[rev-vdW-DF2//r2SCAN+rVV10] five-coordinate site of α-AlF3(01-12), reaction Al* + 3 F* + 2 HI(g) → Al vacancy + AlFI2(g) + 2 HF(g) at a top Al atom (originally bonded to 5 F), in-plane supercell area: 1.92 nm2 (remark: r2SCAN+rVV10 missed its lab check on which materials etch): ΔE_rxn per atom removed (overall reaction) = 5.45 eV